Task: estimate the r2SCAN+rVV10//rev-vdW-DF2 result for the surface reaction Al(CH3)2Cl_ad → Al(CH3)2_ad + Cl_ad on Al-terminated RuAl(100) in the presence of 13.0 coadsorbed F per nm² (1.07 nm² cell) (remark: the same calculation in rev-vdW-DF2 missed its lab check on clean surfaces' barriers; the surface itself rearranges; the layer rearranges into a higher form than its reference, and a lower one may exist; an adsorbed state may be short-lived).
Answer: forward barrier E_a,fwd, referenced to the adsorbed reactant 0.47 eV

Q: What does RPBE//rev-vdW-DF2 give for the reaction Ni(CH2CHCH2)(Cp)* → Ni(CH2CHCH)(Cp)* + H* on Si-terminated NiSi2(111) precovered with 5.2 I per nm² (1.15 nm² cell) (remark: the barrier may be too high, as the path starts above the reactants' lowest state; the barrier may be too low, as DFT didn't follow the whole path; the reactant is unbound in this method, so this means little)?
A: The forward barrier E_a,fwd, referenced to the adsorbed reactant is 1.49 eV.

Task: estimate the RPBE//rev-vdW-DF2 result for the CoSi2(111) surface reaction SiHCl3* → SiHCl2* + Cl* (Si-terminated slab, 16.1 at./nm² of preadsorbed Si) (1.12 nm² cell) (remark: the reactant is unbound in this method, so this means little).
Answer: forward barrier E_a,fwd, referenced to the adsorbed reactant 1.04 eV

Q: What does optB88-vdW//rev-vdW-DF2 give for the reaction cyclo[CCHCHCHCH]* → CHCHCHCHC* on Al/Cu-terminated η2-CuAl(001) (axes b < c < a) (remark: the same calculation in rev-vdW-DF2 missed its lab check)?
A: The forward barrier E_a,fwd, referenced to the adsorbed reactant is 2.46 eV.

Task: estimate the r2SCAN+rVV10//rev-vdW-DF2 result for Ir(hfac)(CO)2* → Ir(CF3C(O)CC(CF3)O)(CO)2* + H* on Ir(211) with 7.7 CO nm⁻² preadsorbed (1.82 nm² cell, hfac: hexafluoroacetylacetonate) (remark: the same calculation in rev-vdW-DF2 missed its lab check on clean surfaces' barriers; it may split as it lands).
Answer: forward barrier E_a,fwd, referenced to the adsorbed reactant 1.40 eV

Q: What does optB88-vdW//rev-vdW-DF2 give for the dissociation of adsorbed CH3OH to adsorbed CH3 and OH on the Rh(111) surface with CH2CHCH2 preadsorbed at a coverage of 3.0 nm⁻² (1.01 nm² cell) (remark: the same calculation in rev-vdW-DF2 missed its lab check on clean surfaces' barriers; a lower path, on which other bonds change too, may exist)?
A: The forward barrier E_a,fwd, referenced to the adsorbed reactant is 1.95 eV, the reverse barrier referenced to the products adsorbed separately is 2.09 eV and the E_TS relative to the gas-phase reactant is 1.41 eV.

Q: What does RPBE//rev-vdW-DF2 give for the reaction Hf(N(CH3)2)3(NH)* → Hf(N(CH3)2)2(NH)* + N(CH3)2* on Hf/N-terminated HfN(100)?
A: The forward barrier E_a,fwd, referenced to the adsorbed reactant is 0.95 eV.

Task: estimate the optB88-vdW//rev-vdW-DF2 result for the loss of one H atom from adsorbed CH3CH2OH to the Ru(0001) surface, leaving CH2CH2OH* and H*, at a CO precoverage of 9.8 per nm² (1.02 nm² cell) (remark: the same calculation in rev-vdW-DF2 missed its lab check on clean surfaces' barriers).
Answer: forward barrier E_a,fwd, referenced to the adsorbed reactant 1.25 eV, reverse barrier referenced to the products adsorbed separately 1.05 eV and ΔE_a,app (covered − clean), with gas-phase reference states 0.24 eV

Q: What does RPBE//rev-vdW-DF2 give for the transfer of one hydrogen atom from AlH(CH3)2* to the surface, leaving Al(CH3)2*, on NiAl(110) (Al/Ni-terminated, 7.5 preadsorbed CH3/nm²) (0.94 nm² cell) (remark: the layer rearranges into a lower form than its reference; an adsorbed state may be short-lived; the layer has a lower arrangement that the search missed; counts from the reactant's rearranged layer; the top may be too high, as its layer is in a higher form than the reactant's; the reactant is unbound in this method, so this means little)?
A: The forward barrier E_a,fwd, referenced to the adsorbed reactant is 0.28 eV.

Task: estimate the optB88-vdW//rev-vdW-DF2 result for the reaction MoH2Cp2* → MoH2(Cp)* + (Cp)* on Mo(321) (remark: the same calculation in rev-vdW-DF2 missed its lab check; an adsorbate's ring lies on the surface, and has nearly left its metal; the saddle has no imaginary mode on a rigid slab; it probably has a faster way to split; the top lies below the separated reactants or products).
Answer: forward barrier E_a,fwd, referenced to the adsorbed reactant -0.02 eV

Q: What does r2SCAN+rVV10//rev-vdW-DF2 give for the dissociation of adsorbed SiH3SiH2SiH2 to adsorbed SiH2SiH2 and SiH3 on Sc/Si-terminated ScSi(010) (c < a < b setting) (remark: the same calculation in rev-vdW-DF2 missed its lab check; an adsorbate has partly split)?
A: The forward barrier E_a,fwd, referenced to the adsorbed reactant is 0.42 eV.

Task: estimate the optB88-vdW//rev-vdW-DF2 result for the reaction Co(CH2CHCH2)(CO)3* → Co(CH2CHCH2)(CO)2* + CO* on Co/Si-terminated CoSi(100) precovered with 6.4 Cl per nm² (1.56 nm² cell) (remark: the same calculation in rev-vdW-DF2 missed its lab check on clean surfaces' barriers; the surface itself rearranges; the layer rearranges into a higher form than its reference, and a lower one may exist; the barrier may be too high, as the path starts above the reactants' lowest state; the saddle has no imaginary mode on a rigid slab).
Answer: forward barrier E_a,fwd, referenced to the adsorbed reactant 0.99 eV

Q: What does optB88-vdW//rev-vdW-DF2 give for the reaction CH2CH* → C2H2* + H* on Al/Cu-terminated θ-CuAl2(101) (remark: the same calculation in rev-vdW-DF2 missed its lab check)?
A: The forward barrier E_a,fwd, referenced to the adsorbed reactant is 1.21 eV.

Q: What does r2SCAN+rVV10//rev-vdW-DF2 give for the reaction SiFCH3* → CH3* + SiF* on Pt(111) (remark: the same calculation in rev-vdW-DF2 missed its lab check)?
A: The forward barrier E_a,fwd, referenced to the adsorbed reactant is 0.45 eV.

Task: estimate the RPBE//rev-vdW-DF2 result for the dissociation of adsorbed CH3OH into adsorbed CH2OH and adsorbed H on the Si-terminated (021) surface of ZrSi2 (c < a < b setting).
Answer: forward barrier E_a,fwd, referenced to the adsorbed reactant 1.68 eV and E_TS relative to the gas-phase reactant 1.50 eV

Task: estimate the RPBE//rev-vdW-DF2 result for the fragmentation of surface-bound SiICH2CHCH2 into CH2CHCH2 and SiI adsorbates on NiSi(010) (Ni and Si in the terminating layer, unit cell edges b < a < c) (remark: the saddle has no imaginary mode on a rigid slab; the barrier may be too low, as DFT didn't follow the whole path).
Answer: forward barrier E_a,fwd, referenced to the adsorbed reactant 0.79 eV